DFT results

DFT-r2SCAN run on hexagonal ScAuGe (P6₃mc), under biaxial strain of -3% in the (0001) plane finished: energy relative to the unstrained cell = 30.52 meV/atom, mean in-plane stress, positive in tension = -8.968 GPa
PBEsol+D3(BJ) run on cubic CsAu (Pm3̄m), under biaxial strain of +0.5% in the (001) plane finished: energy relative to the unstrained cell = 0.094 meV/atom, mean in-plane stress, positive in tension = 0.105 GPa